First-principles data

According to r²SCAN+rVV10, a free-standing (101) film of 3 cation layers cut from non-polar orthorhombic (Pbcn) ZrO2 (indexed on a 5.0 × 5.6 × 5.2 Å cell, bare) (remark: not checked against measurements; the Pbcn crystal isn't quite a minimum; the film left that phase as it relaxed, and what it became depends on the search; the k-mesh can miss a band edge) has a higher of the two faces' vacuum levels minus the valence band edge energy of 7.00 eV, an ionisation energy on the lower-vacuum-level side of 6.94 eV, a χ (face with higher E$_{vac}$) of 2.67 eV, an electron affinity (EA) on the lower-vacuum-level side of 2.61 eV and a calculated band gap E$_g$ (counting any surface states) of 4.3 eV. According to r²SCAN+rVV10, an M-phase (P21/c) Hf$_{0.5}$Zr$_{0.5}$O$_2$ (111) film with 5 layers of metal ions and vacuum on both sides (interleaved Hf and Zr planes, each face modified by 2 replacement(s) of one O with 2 F per 49 Å² cell) (remark: not checked against measurements; the k-mesh can miss a band edge) has a higher of the two faces' vacuum levels minus the valence band edge energy of 8.51 eV, an ionisation energy on the lower-vacuum-level side of 8.45 eV, a χ (face with higher E$_{vac}$) of 4.10 eV, an electron affinity (EA) on the lower-vacuum-level side of 4.05 eV and a calculated band gap E$_g$ (counting any surface states) of 4.4 eV. At the one-shot HSE06 on r²SCAN+rVV10 orbitals and geometries level, an M-phase (P21/c) HfO$_2$ (100) film with 6 layers of metal ions and vacuum on both sides (HCl adsorbed on both faces, 1 per 27 Å² on each) (remark: this method missed its lab check; sensitive to the arrangement of H; the k-mesh can miss a band edge) shows an ionization energy (IE) from the bulk VBM to the mean vacuum level of the two faces of 9.45 eV.